formula & system & theory & remark & result \\
\hline
CH$_{3}$O(a) → CH$_{3}$(a) + O(a) on the Al-terminated (110) face of Al$_{3}$Ta & - & RPBE//rev-vdW-DF2 & a structure isn't fully relaxed & activation barrier from the adsorbed reactant 1.53 eV \\
dissociation of adsorbed MoN(PF$_{3}$) into adsorbed Mo(PF$_{3}$) and N on Mo/N-terminated β-Mo$_{2}$N(001) & - & r2SCAN+rVV10//rev-vdW-DF2 & the same calculation in rev-vdW-DF2 missed its lab check & activation barrier from the adsorbed reactant 0.85 eV \\
dissociation of adsorbed SiHSiH into 2 adsorbed SiH on Ru(10-15) & - & rev-vdW-DF2 & this method missed its lab check; an adsorbate has partly split & activation barrier from the adsorbed reactant 0.86 eV \\
the reaction CHOH* → HCO* + H* on Si-terminated tetragonal WSi2(112) & - & r2SCAN+rVV10//rev-vdW-DF2 & the same calculation in rev-vdW-DF2 missed its lab check; the surface itself rearranges & activation barrier from the adsorbed reactant 0.90 eV \\
H-elimination step cyclo[CH$_{2}$CH$_{2}$CH$_{2}$CH$_{2}$CH$_{2}$]* → cyclo[CH$_{2}$CH$_{2}$CH$_{2}$CH$_{2}$CH]* + H* on a HfN(100) slab with Hf/N termination & - & RPBE//rev-vdW-DF2 & the program warned about an electronic state; the reactant is unbound in this method, so this means little & activation barrier from the adsorbed reactant 1.36 eV \\
the reaction CHCCHCHCC* → CHCCH* + CHCC* on Si-terminated IrSi(011) (axes b < a < c) & - & optB88-vdW//rev-vdW-DF2 & the same calculation in rev-vdW-DF2 missed its lab check & activation barrier from the adsorbed reactant 1.90 eV \\
the reaction MoOCl4* → MoCl4* + O* on Mo(110) & - & RPBE//rev-vdW-DF2 & the saddle has no imaginary mode on a rigid slab; it probably has a faster way to split; further bonds break past the saddle & activation barrier from the adsorbed reactant 0.12 eV; energy of the transition state relative to the gas-phase reactant -3.76 eV \\
reaction Ni(CH2CHCH2)(Cp)* → Ni(cyclo[CCHCHCHCH])(CH2CHCH2)* + H* on Al/Ni-terminated NiAl(110) precovered with 2.1 CH2CHCH2 per nm² & surface cell area 0.94 nm² & RPBE//rev-vdW-DF2 & the reactant is unbound in this method, so this means little & activation barrier from the adsorbed reactant 1.47 eV \\